First-principles data

Q: What does HSE06-D3(BJ)//r2SCAN+rVV10 give for the reaction Y-O-H* + SiH3(NiPr2) → Y-O-SiH3* + HNiPr2 (next cycle's ligand exchange; following O-H* + YCp3 → O-Y(C5H5)2* + CpH and then O-Y(C5H5)2* + H2O → O-Y(C5H5)(OH)* + CpH and then O-Y(C5H5)(OH)* + H2O → O-Y(OH)2* + CpH; the grafted Y is bonded to three O and one OH of the surface) on α-cristobalite SiO2(101) at a hydroxyl coverage of 4.9 nm⁻² (one OH per silanol Si) (A_cell = 1.63 nm²) (remark: a surface group had already gained or lost an atom, unlike in the equation; the reference surface relaxed to a lower form; the starting fragment isn't quite the equation's)?
A: The lowest unoccupied energy level of the product slab with respect to vacuum, without any gaseous by-product is -1.51 eV.